Task: estimate the PBEsol (partly with r²SCAN force constants) + T-matrix and Boltzmann transport result for substitutional boron on the antimony site in gallium antimonide (GaSb) (charge -2, no free-carrier scattering, 1e20 defects/cm³) (remark: the same calculation in r2SCAN missed its lab check on dopants that give free carriers; the defect's scattering is probably a little low; the host's gap nearly or wholly closes in this functional).
Answer: relative decrease in lattice thermal conductivity κL at 300 K 37 % and increase in inverse thermal conductivity at 300 K 20 m K/kW

Task: estimate the HSE06-D3(BJ) result for the band of the bend of OH bonded to two Al (the 4th highest in wavenumber of 4 such; one mode per cell) at the reacting site before the step O-H* + SiMe3Cl → O-SiMe3* + HCl on hydroxylated α-Al2O3(0001) (15.3 bridging OH/nm²) (1.4 nm² cell) (remark: such values missed their lab check in r2SCAN+rVV10; less sure, as it couples to atoms that were held).
Answer: harmonic vibrational frequency 774 cm⁻¹